Computed values

Interstitial silver in 4H-SiC in P63mc (minimum-energy configuration at every charge state) was studied in hybrid DFT (HSE06) (remark: not checked against measurements), where its minimum eigenvalue of the elastic dipole tensor P(q = +1), electron chemical potential at the VBM (positive for a defect that expands the host) equals 21.9 eV, its median eigenvalue of Pij for q = +1 and EF = Ev (positive = lattice expansion) equals 29.2 eV and its maximum eigenvalue of the elastic dipole tensor Pij for q = +1 and EF = E_VBM (positive = expansive) equals 29.2 eV.
Within DFT (r2SCAN), interstitial germanium in ordered Hf0.5Zr0.5O2 in Pc (ordered phase of the alloy, lowest-energy point on the hopping path) (remark: a rival form or path lies close; not checked against measurements) is found to have a lowest principal value of the force dipole tensor at defect charge q = 0 (positive when it dilates the crystal) of 8.6 eV, a middle principal value of the elastic dipole tensor Pij at q = 0 (positive = expands the crystal) of 20.8 eV and a largest principal value of the elastic dipole tensor in charge state 0 (positive for lattice expansion) of 32.8 eV.
The complex formed by a substitutional arsenic impurity at the nitrogen site and a nitrogen monovacancy in β-Si3N4 (most stable configuration on the diffusion path) was studied in DFT (r2SCAN) (remark: not checked against measurements), where its minimum eigenvalue of the elastic dipole tensor P(q = +1), electron chemical potential at the VBM (positive for a defect that expands the host) equals 1.1 eV, its median eigenvalue of Pij for q = +1 and EF = Ev (positive = lattice expansion) equals 20.0 eV and its maximum eigenvalue of the elastic dipole tensor Pij for q = +1 and EF = E_VBM (positive = expansive) equals 33.0 eV.
The complex formed by a substitutional boron impurity at the silicon site and interstitial hydrogen in alpha-quartz SiO2 (minimum-energy configuration at every charge state) was studied in DFT (r2SCAN) (remark: not checked against measurements), where its lowest principal value of the force dipole tensor at defect charge q = 0 (positive when it dilates the crystal) equals -3.5 eV, its middle principal value of the elastic dipole tensor Pij at q = 0 (positive = expands the crystal) equals -2.7 eV and its largest principal value of the elastic dipole tensor in charge state 0 (positive for lattice expansion) equals 2.9 eV.
The complex formed by a substitutional zinc impurity at the tantalum site and a tantalum monovacancy in theta-TaN in P-6m2 (most stable configuration on the diffusion path) was studied in DFT (PBEsol) (remark: a doubtful electronic state; not checked against measurements), where its lowest principal value of the force dipole tensor (positive when it dilates the crystal) equals -27.7 eV, its second-largest principal component of the elastic dipole tensor (positive if the defect expands the lattice) equals -3.2 eV and its largest eigenvalue of the defect force-dipole tensor (positive when the defect expands the lattice) equals -1.0 eV.
The complex formed by a substitutional silicon impurity at the aluminum site and an oxygen interstitial in corundum (Al2O3) (minimum-energy configuration at every charge state) was studied in DD-r2SCAN (remark: not checked against measurements), where its minimum eigenvalue of the elastic dipole tensor P(q = -1), electron chemical potential at the VBM (positive for a defect that expands the host) equals 0.0 eV, its median eigenvalue of Pij for q = -1 and EF = Ev (positive = lattice expansion) equals 16.9 eV and its maximum eigenvalue of the elastic dipole tensor Pij for q = -1 and EF = E_VBM (positive = expansive) equals 21.6 eV.
Within RPBE, a substitutional gallium dopant in alpha-Co (remark: this method missed its lab check) is found to have a lowest principal value of the force dipole tensor (positive when it dilates the crystal) of 2.8 eV, a second-largest principal component of the elastic dipole tensor (positive if the defect expands the lattice) of 2.8 eV and a largest eigenvalue of the defect force-dipole tensor (positive when the defect expands the lattice) of 3.2 eV.
Within DD-r2SCAN, the complex formed by a substitutional silicon impurity at the gallium site and an oxygen interstitial in monoclinic Ga2O3 (minimum-energy configuration at every charge state) (remark: not checked against measurements) is found to have a minimum eigenvalue of the elastic dipole tensor P(q = -1), electron chemical potential at the VBM (positive for a defect that expands the host) of 3.6 eV, a median eigenvalue of Pij for q = -1 and EF = Ev (positive = lattice expansion) of 8.8 eV and a maximum eigenvalue of the elastic dipole tensor Pij for q = -1 and EF = E_VBM (positive = expansive) of 10.5 eV.
A single vacancy in C in Fd-3m (minimum-energy configuration at every charge state) was studied in DFT (r2SCAN) (remark: the spin is unsure), where its lowest principal value of the force dipole tensor at defect charge q = 0 (positive when it dilates the crystal) equals -3.4 eV, its middle principal value of the elastic dipole tensor Pij at q = 0 (positive = expands the crystal) equals 5.2 eV and its largest principal value of the elastic dipole tensor in charge state 0 (positive for lattice expansion) equals 5.2 eV.
A substitutional silver impurity at the gallium site in InGaZnO4 in P2/m (cation-ordered cell, minimum-energy defect configuration for every charge state) was studied in hybrid DFT (HSE06) (remark: the supercell may bias an open shell's anisotropy; not checked against measurements), where its minimum eigenvalue of the elastic dipole tensor P(q = -1), electron chemical potential at the VBM (positive for a defect that expands the host) equals 5.7 eV, its median eigenvalue of Pij for q = -1 and EF = Ev (positive = lattice expansion) equals 11.3 eV and its maximum eigenvalue of the elastic dipole tensor Pij for q = -1 and EF = E_VBM (positive = expansive) equals 15.4 eV.
Within RPBE, a single vacancy in hcp Ru in P63/mmc (most stable configuration on the diffusion path) (remark: the same calculation in PBEsol missed its lab check) is found to have a lowest principal value of the force dipole tensor (positive when it dilates the crystal) of -7.6 eV, a second-largest principal component of the elastic dipole tensor (positive if the defect expands the lattice) of -7.5 eV and a largest eigenvalue of the defect force-dipole tensor (positive when the defect expands the lattice) of -7.5 eV.
Interstitial germanium in wurtzite AlN (most stable configuration on the diffusion path) was studied in DFT (r2SCAN) (remark: a rival form or path lies close; not checked against measurements), where its lowest principal value of the force dipole tensor at defect charge q = 0 (positive when it dilates the crystal) equals 26.4 eV, its middle principal value of the elastic dipole tensor Pij at q = 0 (positive = expands the crystal) equals 29.8 eV and its largest principal value of the elastic dipole tensor in charge state 0 (positive for lattice expansion) equals 36.4 eV.
Ga on Si's site next to interstitial Mn in diamond cubic Si in Fd-3m (in its lowest form at each charge) was studied in DD-r2SCAN, where its minimum eigenvalue of the elastic dipole tensor P(q = +1), electron chemical potential at the VBM (positive for a defect that expands the host) equals 6.7 eV, its median eigenvalue of Pij for q = +1 and EF = Ev (positive = lattice expansion) equals 6.7 eV and its maximum eigenvalue of the elastic dipole tensor Pij for q = +1 and EF = E_VBM (positive = expansive) equals 8.2 eV.
A substitutional chromium impurity at the titanium site in anatase TiO2 in I41/amd (minimum-energy configuration at every charge state) was studied in DD-r2SCAN (remark: the supercell may bias an open shell's anisotropy; not checked against measurements), where its lowest principal value of the force dipole tensor at defect charge q = 0 (positive when it dilates the crystal) equals -5.2 eV, its middle principal value of the elastic dipole tensor Pij at q = 0 (positive = expands the crystal) equals -3.2 eV and its largest principal value of the elastic dipole tensor in charge state 0 (positive for lattice expansion) equals 0.7 eV.
Within hybrid DFT (HSE06), the complex formed by a substitutional aluminum impurity at the magnesium site and interstitial hydrogen in rock-salt MgO (minimum-energy configuration at every charge state) (remark: the pair may not be bound; not checked against measurements) is found to have a minimum eigenvalue of the elastic dipole tensor P(q = +2), electron chemical potential at the VBM (positive for a defect that expands the host) of -1.3 eV, a median eigenvalue of Pij for q = +2 and EF = Ev (positive = lattice expansion) of 5.0 eV and a maximum eigenvalue of the elastic dipole tensor Pij for q = +2 and EF = E_VBM (positive = expansive) of 5.0 eV.
Interstitial Si in monoclinic ZrO2 in P21/c (in the lowest form on its migration path) was studied in hybrid DFT (HSE06) (remark: not checked against measurements), where its minimum eigenvalue of the elastic dipole tensor P(q = +4), electron chemical potential at the VBM (positive for a defect that expands the host) equals 1.7 eV, its median eigenvalue of Pij for q = +4 and EF = Ev (positive = lattice expansion) equals 15.1 eV and its maximum eigenvalue of the elastic dipole tensor Pij for q = +4 and EF = E_VBM (positive = expansive) equals 22.8 eV.
A substitutional bismuth impurity at the indium site in cubic In2O3 (minimum-energy configuration at every charge state) was studied in DD-r2SCAN (remark: the supercell may bias an open shell's anisotropy; not checked against measurements), where its minimum eigenvalue of the elastic dipole tensor P(q = +1), electron chemical potential at the VBM (positive for a defect that expands the host) equals 6.5 eV, its median eigenvalue of Pij for q = +1 and EF = Ev (positive = lattice expansion) equals 7.1 eV and its maximum eigenvalue of the elastic dipole tensor Pij for q = +1 and EF = E_VBM (positive = expansive) equals 7.4 eV.
A beryllium monovacancy in wurtzite BeO (minimum-energy configuration at every charge state) was studied in HSEsol (remark: not checked against measurements), where its lowest principal value of the force dipole tensor at defect charge q = 0 (positive when it dilates the crystal) equals 1.4 eV, its middle principal value of the elastic dipole tensor Pij at q = 0 (positive = expands the crystal) equals 2.3 eV and its largest principal value of the elastic dipole tensor in charge state 0 (positive for lattice expansion) equals 6.5 eV.
Within DFT (PBEsol), Ag on Au's site next to a vacancy of Au in Au in Fm-3m (in the lowest form on its migration path) (remark: a rival form or path lies close; this method missed its lab check) is found to have a lowest principal value of the force dipole tensor (positive when it dilates the crystal) of -7.9 eV, a second-largest principal component of the elastic dipole tensor (positive if the defect expands the lattice) of -7.9 eV and a largest eigenvalue of the defect force-dipole tensor (positive when the defect expands the lattice) of -7.8 eV.
Within DFT (PBEsol), a manganese-vacancy complex in Mo in Im-3m (most stable configuration on the diffusion path) (remark: a rival form or path lies close; this method missed its lab check) is found to have a lowest principal value of the force dipole tensor (positive when it dilates the crystal) of -16.4 eV, a second-largest principal component of the elastic dipole tensor (positive if the defect expands the lattice) of -16.4 eV and a largest eigenvalue of the defect force-dipole tensor (positive when the defect expands the lattice) of -15.8 eV.
Within hybrid DFT (HSE06), the complex formed by a substitutional oxygen impurity at the phosphorus site and an indium monovacancy in ZB InP (minimum-energy configuration at every charge state) is found to have a minimum eigenvalue of the elastic dipole tensor P(q = -2), electron chemical potential at the VBM (positive for a defect that expands the host) of -16.4 eV, a median eigenvalue of Pij for q = -2 and EF = Ev (positive = lattice expansion) of -16.4 eV and a maximum eigenvalue of the elastic dipole tensor Pij for q = -2 and EF = E_VBM (positive = expansive) of -9.2 eV.
Within DFT (PBEsol), P on Si's site in B20 CoSi in P213 (remark: not checked against measurements) is found to have a lowest principal value of the force dipole tensor (positive when it dilates the crystal) of -2.6 eV, a second-largest principal component of the elastic dipole tensor (positive if the defect expands the lattice) of -0.5 eV and a largest eigenvalue of the defect force-dipole tensor (positive when the defect expands the lattice) of -0.5 eV.
A substitutional sulfur impurity at the aluminum site in L12 Al3Sc was studied in DFT (PBEsol) (remark: not checked against measurements), where its lowest principal value of the force dipole tensor (positive when it dilates the crystal) equals -2.1 eV, its second-largest principal component of the elastic dipole tensor (positive if the defect expands the lattice) equals -2.1 eV and its largest eigenvalue of the defect force-dipole tensor (positive when the defect expands the lattice) equals 6.4 eV.
Within DFT (r2SCAN), the complex formed by a substitutional tantalum impurity at the titanium site and a titanium monovacancy in C54 TiSi2 (most stable configuration on the diffusion path) (remark: a rival form or path lies close; not checked against measurements) is found to have a lowest principal value of the force dipole tensor (positive when it dilates the crystal) of -4.3 eV, a second-largest principal component of the elastic dipole tensor (positive if the defect expands the lattice) of -1.2 eV and a largest eigenvalue of the defect force-dipole tensor (positive when the defect expands the lattice) of -0.8 eV.
Within DFT (r2SCAN), a vacancy of O next to a vacancy of O in cubic Y2O3 in Ia-3 (in its lowest form at each charge) (remark: a doubtful electronic state; not checked against measurements) is found to have a lowest principal value of the force dipole tensor at defect charge q = 0 (positive when it dilates the crystal) of 0.8 eV, a middle principal value of the elastic dipole tensor Pij at q = 0 (positive = expands the crystal) of 2.4 eV and a largest principal value of the elastic dipole tensor in charge state 0 (positive for lattice expansion) of 3.1 eV.
The complex formed by a substitutional fluorine impurity at the oxygen site and a hafnium monovacancy in o-HfO2 in Pca21 (minimum-energy configuration at every charge state) was studied in hybrid DFT (HSE06) (remark: not checked against measurements), where its minimum eigenvalue of the elastic dipole tensor P(q = -3), electron chemical potential at the VBM (positive for a defect that expands the host) equals 4.3 eV, its median eigenvalue of Pij for q = -3 and EF = Ev (positive = lattice expansion) equals 13.6 eV and its maximum eigenvalue of the elastic dipole tensor Pij for q = -3 and EF = E_VBM (positive = expansive) equals 15.3 eV.
The complex formed by a substitutional boron impurity at the gallium site and a nitrogen interstitial in wurtzite GaN in P63mc (minimum-energy configuration at every charge state) was studied in hybrid DFT (HSE06) (remark: not checked against measurements), where its lowest principal value of the force dipole tensor at defect charge q = 0 (positive when it dilates the crystal) equals -10.4 eV, its middle principal value of the elastic dipole tensor Pij at q = 0 (positive = expands the crystal) equals -7.6 eV and its largest principal value of the elastic dipole tensor in charge state 0 (positive for lattice expansion) equals 11.8 eV.
The complex formed by a substitutional lithium impurity at the zinc site and a zinc monovacancy in wurtzite ZnO in P63mc (minimum-energy configuration at every charge state) was studied in DD-r2SCAN (remark: not checked against measurements), where its minimum eigenvalue of the elastic dipole tensor P(q = -1), electron chemical potential at the VBM (positive for a defect that expands the host) equals 0.3 eV, its median eigenvalue of Pij for q = -1 and EF = Ev (positive = lattice expansion) equals 0.6 eV and its maximum eigenvalue of the elastic dipole tensor Pij for q = -1 and EF = E_VBM (positive = expansive) equals 1.2 eV.
Within DFT (r2SCAN), a vacancy of S next to a vacancy of S in zinc-blende ZnS in F-43m (in its lowest form at each charge) (remark: not checked against measurements) is found to have a lowest principal value of the force dipole tensor at defect charge q = 0 (positive when it dilates the crystal) of -19.5 eV, a middle principal value of the elastic dipole tensor Pij at q = 0 (positive = expands the crystal) of -17.4 eV and a largest principal value of the elastic dipole tensor in charge state 0 (positive for lattice expansion) of -9.7 eV.
The complex formed by a substitutional boron impurity at the germanium site and a silicon monovacancy in zinc-blende Si0.5Ge0.5 (ordered alloy, ground-state structure in each charge state) was studied in DFT (r2SCAN) (remark: not checked against measurements), where its minimum eigenvalue of the elastic dipole tensor P(q = +1), electron chemical potential at the VBM (positive for a defect that expands the host) equals -14.8 eV, its median eigenvalue of Pij for q = +1 and EF = Ev (positive = lattice expansion) equals -14.8 eV and its maximum eigenvalue of the elastic dipole tensor Pij for q = +1 and EF = E_VBM (positive = expansive) equals -0.7 eV.
W on Ga's site in zinc-blende GaP in F-43m (in its lowest form at each charge) was studied in DD-r2SCAN (remark: not checked against measurements), where its lowest principal value of the force dipole tensor at defect charge q = 0 (positive when it dilates the crystal) equals 1.0 eV, its middle principal value of the elastic dipole tensor Pij at q = 0 (positive = expands the crystal) equals 1.0 eV and its largest principal value of the elastic dipole tensor in charge state 0 (positive for lattice expansion) equals 2.5 eV.
Within hybrid DFT (HSE06), a substitutional gallium impurity at the tin site in cassiterite (SnO2) (minimum-energy configuration at every charge state) (remark: not checked against measurements) is found to have a minimum eigenvalue of the elastic dipole tensor P(q = -1), electron chemical potential at the VBM (positive for a defect that expands the host) of -7.8 eV, a median eigenvalue of Pij for q = -1 and EF = Ev (positive = lattice expansion) of -5.4 eV and a maximum eigenvalue of the elastic dipole tensor Pij for q = -1 and EF = E_VBM (positive = expansive) of -3.4 eV.